Simulation summary

When an Y dopant on a Zr site (Y_Zr) (next to 4 Al, 4 Pd and 4 Zr) in Zr3Pd2Al (P4/mmm) (1 in 12) is calculated with HSE06 (remark: doubtful: it relaxed to a cell whose proportions differ from the given one's by over 8%), the energy of substitution is -0.17 eV.